crystal & space group & system & theory & longest distance from Ag to its first shell of neighbours [Å] & mean transverse strain [%] \\
\hline
intermetallic AuAg3 & Pmmn & +1.2% uniaxial strain along [010] & PBEsol & 2.907 & -0.365 \\